DFT results

Mg-substituted ZnO in the layered hexagonal phase, kept flat, with Mg at 16.7% cation-site occupancy, ε<sub>xx</sub> = ε<sub>yy</sub> = +1% referred to the wurtzite phase's (0001) plane, one SQS realization, Zn<sub>40</sub>Mg<sub>8</sub>O<sub>48</sub> | r²SCAN+rVV10 (remark: not checked against measurements) | ΔE relative to the wurtzite film: 172.3 meV per formula unit
layered h-ZnO (constrained to planar sheets), in-plane cell vectors of the wurtzite phase's (0001) plane scaled by +2% biaxial strain | r2SCAN (remark: not checked against measurements) | ΔE relative to the wurtzite film: 154.7 meV per formula unit
layered hexagonal (held flat) ZnO with Mg on 66.7% of the cation sites, clamped to the wurtzite phase's (0001) plane at +2% biaxial strain, one quasi-random Mg32Zn16O48 cell | r²SCAN+rVV10 (remark: not checked against measurements) | ΔE relative to the wurtzite film: 29.7 meV per formula unit
Sc-substituted AlN in the layered hexagonal phase, kept flat, with Sc at 41.7% cation-site occupancy, ε<sub>xx</sub> = ε<sub>yy</sub> = +3% referred to the wurtzite phase's (0001) plane, one SQS realization, Al<sub>28</sub>Sc<sub>20</sub>N<sub>48</sub> | r²SCAN+rVV10 (remark: not checked against measurements) | ΔE relative to the wurtzite film: 29.6 meV per formula unit